Calculated properties

r2SCAN+U run on K4Fe3BO8 in Cc, monoclinic finished: total magnetic moment per atom = 0.0 μB/atom
r2SCAN+rVV10 run on Y2PtSe5 in Pbam, orthorhombic finished: D_calc = 7.21 g/cc, energy above the convex hull of competing phases = 48 meV/atom, energy of cohesion = 5.03 eV atom⁻¹, electronic DOS g(EF) = 0.02 per eV per atom
r2SCAN+rVV10 run on Au3IrOF4 in Cmme, orthorhombic finished: D_calc = 10.24 g/cc, energy above the convex hull of competing phases = 86 meV/atom, energy of cohesion = 3.72 eV atom⁻¹, electronic DOS g(EF) = 0.32 per eV per atom
r2SCAN+rVV10 run on InSi2Sb in P3, trigonal finished: E_form = 0.0 eV atom⁻¹
r2SCAN run on Sr3SnO4 in P4/mmm, tetragonal finished: D_calc = 5.44 g/cc, energy above the convex hull of competing phases = 205 meV/atom, energy of cohesion = 4.94 eV atom⁻¹
r2SCAN+rVV10 run on Y2Mn2Te5 in R-3m, rhombohedral finished: E_form = -1.1 eV atom⁻¹
r2SCAN run on tantalum(III) nitride (TaN) in P3m1, trigonal, along: 0 0 1 finished: ideal tensile strength along the c axis = 103.8 GPa, strain at ultimate tensile strength (UTS) = 22 %
HSE06 run on Ag4(SeO3)Se in P2_13, cubic, no spin finished: theoretical VBM–CBM gap = 1.2 eV